First-principles data

Q: What does TASK give for CsGaSbH in #156?
A: The m$_{e}$* is 0.09 m_e.

Q: What does r²SCAN give for In2Ga3P3Te2Se in Pmm2 (remark: doubtful)?
A: The m$_{e}$* is 0.13 m_e.